Simulation summary

Within r2SCAN+rVV10, Rb₂PdCr₂Te₄ (space group Fmmm) is found to have a volume of 31.6 Å³/atom.
SeS₂ (space group C2) was studied in r2SCAN+rVV10, where its density equals 3.12 g/cm³ and its cohesive energy equals 2.90 eV/atom.
The (110) surface of Rb2KI2 (space group P4/nmm) was studied in r2SCAN+rVV10, where its surface energy equals 0.14 J/m2.
NbV₃Cr₄Al₄ (space group P3̄m1) was studied in r²SCAN, where its bulk modulus equals 119 GPa.
Within r2SCAN+U, Ba₂Mn₂Fe₇GaO₁₆ (space group P2) is found to have a density of 5.03 g/cm³ and an energy above competing phases of 34 meV/atom.
Ti2V9O12 (space group C2) was studied in r2SCAN+U, where its volume equals 10.4 Å³/atom.
Co₃AsP (space group R3m) was studied in r2SCAN+rVV10, where its net magnetic moment equals 0.00 μB/atom.
SrRuO3(O2) (space group P21/m) was studied in r²SCAN, where its calculated band gap equals 0.10 eV.
Within r²SCAN, ScRuSn₂ (space group Cmce) is found to have a density of 7.85 g/cm³, an energy above competing phases of 146 meV/atom, a cohesive energy of 4.56 eV/atom and a states at Fermi level of 0.21 per eV per atom.
LaYIn₄ (space group P6/mmm) was studied in the RPA on formation and cohesion (on r2SCAN's orbitals) (remark: from fcc In), where its formation energy by the RPA equals -0.54 eV per atom.
Within r²SCAN, ScZrTa4C4 (space group R-3m) is found to have a shear modulus of 164 GPa and a Young's modulus of 398 GPa.
Within r²SCAN, Ni₅B₃ (space group Cmcm) is found to have a formation energy of -0.28 eV/atom.